formula	symmetry	system	theory	substitution energy [eV]
RuCo2CuAl4	C2/m	Ni substituting for Co, 1 in 8	r²SCAN+rVV10	-0.2